r2SCAN run on rhombohedral Zr3C (R-3m) finished: mean Bader basin volume (Zr) = 20.4 Å³, mean Bader basin volume (C) = 14.3 Å³
r2SCAN+rVV10 run on triclinic Tb6NiBr10 (P-1) finished: mean Bader basin volume (Tb) = 18.0 Å³, mean Bader basin volume (Ni) = 29.2 Å³, mean Bader basin volume (Br) = 37.4 Å³
r2SCAN run on orthorhombic Fe5Ni6Cu (Cmmm) finished: mean Bader basin volume (Fe) = 10.7 Å³, mean Bader basin volume (Ni) = 11.7 Å³, mean Bader basin volume (Cu) = 10.9 Å³
r2SCAN run on tetragonal Gd2IrAl4Ge2 (I4/mmm) finished: mean Bader basin volume (Gd) = 19.1 Å³, mean Bader basin volume (Ir) = 41.3 Å³, mean Bader basin volume (Al) = 8.3 Å³, mean Bader basin volume (Ge) = 31.1 Å³
r2SCAN run on triclinic Co4Ni7Ir (P-1) finished: mean Bader basin volume (Co) = 10.5 Å³, mean Bader basin volume (Ni) = 10.6 Å³, mean Bader basin volume (Ir) = 15.9 Å³
r2SCAN run on triclinic K6U2Mo4O21 (P-1) finished: mean Bader basin volume (K) = 20.3 Å³, mean Bader basin volume (U) = 14.4 Å³, mean Bader basin volume (Mo) = 11.3 Å³, mean Bader basin volume (O) = 18.3 Å³
r2SCAN run on monoclinic Y2GaGe (P21/m) finished: mean Bader basin volume (Y) = 17.5 Å³, mean Bader basin volume (Ga) = 27.9 Å³, mean Bader basin volume (Ge) = 29.9 Å³
r2SCAN run on orthorhombic La3Zn2Ga9 (Immm) finished: mean Bader basin volume (La) = 22.6 Å³, mean Bader basin volume (Zn) = 17.4 Å³, mean Bader basin volume (Ga) = 20.0 Å³
r2SCAN+rVV10 run on orthorhombic CsGaGeSe3 (Cmcm) finished: mean Bader basin volume (Cs) = 37.5 Å³, mean Bader basin volume (Ga) = 14.2 Å³, mean Bader basin volume (Ge) = 17.6 Å³, mean Bader basin volume (Se) = 34.6 Å³
r2SCAN run on tetragonal SrCa2 (P4/nmm) finished: mean Bader basin volume (Sr) = 43.2 Å³, mean Bader basin volume (Ca) = 49.5 Å³
r2SCAN run on orthorhombic SrMg2Ga (Cmcm) finished: mean Bader basin volume (Sr) = 22.6 Å³, mean Bader basin volume (Mg) = 16.7 Å³, mean Bader basin volume (Ga) = 49.8 Å³
r2SCAN run on tetragonal Sc6HfAl (P4/mmm) finished: mean Bader basin volume (Sc) = 16.5 Å³, mean Bader basin volume (Hf) = 44.4 Å³, mean Bader basin volume (Al) = 37.9 Å³
r2SCAN+rVV10 run on Ta4CTe8 (Pbam) finished: mean Bader basin volume (Ta) = 14.2 Å³, mean Bader basin volume (C) = 12.5 Å³, mean Bader basin volume (Te) = 33.4 Å³
r2SCAN run on cubic PdAgAuBi (F-43m) finished: mean Bader basin volume (Pd) = 18.5 Å³, mean Bader basin volume (Ag) = 17.1 Å³, mean Bader basin volume (Au) = 21.0 Å³, mean Bader basin volume (Bi) = 20.8 Å³
r2SCAN run on hexagonal Ca3Au2In3 (P-62m) finished: mean Bader basin volume (Ca) = 14.1 Å³, mean Bader basin volume (Au) = 32.0 Å³, mean Bader basin volume (In) = 32.2 Å³
r2SCAN run on Fe3Ni (P2/m) finished: mean Bader basin volume (Fe) = 11.3 Å³, mean Bader basin volume (Ni) = 12.1 Å³